A Ga atom (bonded to 4 O at 1.84 to 1.86 Å) in amorphous InGaZnO4 (defect-free, quenched sample 3) was studied in r2SCAN with semicore states (remark: such values missed their lab check; a learned potential made the glass; the sign means little, as η is near 1), where its ⁷¹Ga quadrupolar coupling constant C_Q equals 12.6 MHz.